Simulation summary

Q: What does r²SCAN+rVV10 give for antipolar orthorhombic (Pbca) HfO₂ doped with 18.8 cat.% Lu, charge-compensated by oxygen vacancies on 4.69% of the O sites (cell and ions relaxed to zero stress, single Hf₂₆Lu₆O₆₁ SQS cell) (remark: not checked against measurements; the polar phase is strongly distorted; a more distorted form of the stress-free polar phase is lower)?
A: The relative energy with respect to the ferroelectric Pca2_1 phase is -29.2 meV per formula unit.

Task: estimate the transition-state theory on rev-vdW-DF2//r²SCAN+rVV10 result for the reaction [C4H7O2]* + MoCl5 → Cl* + [C4H7O2]MoCl4 at a full inhibitor layer of butanoic acid (bound by nPrCOOH + OH* → C4H7O2* + H2O; 3.4 per nm²), less one molecule per cell, on OH-terminated amorphous SiO₂ (4.1 OH nm⁻²) (lateral cell area 1.45 nm², under 10 Pa of gas) (remark: not checked against measurements; one patch of a glass that a learned potential made; the slab has a lower form; with estimated vibrations).
Answer: log10[k(400 °C)/s⁻¹] for the adsorbed precursor state reacting -1.0